DFT results

compound & case & method & remark & polar displacement in the film's middle as a share of the bulk's (along the bulk's direction) [%] & polar displacement of the cations relative to the anions in the film's middle (in-plane magnitude) [Å] & polar displacement of the cations relative to the anions in the film's middle (toward the positive face) [Å] \\
\hline
a free-standing (101) film of 8 cation layers cut from polar orthorhombic (Pca21) Hf0.5Zr0.5O2 & polar axis c, Hf and Zr in alternate planes, at +3% biaxial strain, bare & r2SCAN+rVV10 & not checked against measurements; it may have no barrier to the lower form; only metastable & 51 & 0.121 & 0.052 \\
free-standing (011)-oriented film of polar orthorhombic HfO$_{2}$ (Pmn21, 5 cation layers thick) & indices based on a 3.4 × 5.1 × 3.8 Å unit cell, +1.5% in-plane biaxial strain, no adsorbates & r2SCAN+rVV10 & not checked against measurements & 14 & 0.008 & 0.041 \\